optPBE-vdW predicts that monoclinic Rh3AgGa2 in P2/m, monoclinic has a mean density of states in a window of roughly ±0.2 eV centred on EF of 0.580 states/eV per atom.